- GeSiN2O (P21): PBE+U (remark: doubtful) harmonic mean of the directional hole effective masses 8.359 m_0
- ordered Sr0.5Ca0.5TiO3 (No. 99), (001) plane strained biaxially by +3.6%: LDA (remark: doubtful) harmonic mean of the directional hole effective masses 1.202 m_0